Calculated properties

When a single aluminum impurity atom in TbRhZn [Pnma] is calculated with r²SCAN (remark: it replaces Zn; with a chemical potential of -0.47 eV for the replaced atom), the ΔH$_{sol}$ (elemental solute reference) is -1.04 eV. When Y on Hf's site next to Y on Zr's site in HfZrO4 [Pc] (an ordered alloy) is calculated with HSE06, the spin magnetic moment in the 0 charge state is 0 μ_B and the spin magnetic moment in the -2 charge state is 0 μ_B. When S migration by the interstitial mechanism in ZnSe [F-43m] (zinc-blende, charge 0) is calculated with r²SCAN, the 3D migration energy barrier E$_m$ is 0.28 eV. When S on Zn's site in wurtzite ZnS [P63mc] is calculated with DD-RSH-CAM, the ZPL energy for hole capture by the -1 charge state is 2.46 eV, the lattice reorganization energy λ (h⁺ capture, initial q = -1) is 1.01 eV, the average phonon energy for hole capture in charge state -1 is 24 meV, the lower bound on the Huang–Rhys factor S for hole capture in charge state -1 is 41.4, the classical barrier for nonradiative hole capture in charge state -1 is 0.51 eV and the luminescence peak if a centre of charge -1 captures a hole radiatively is 1.44 eV.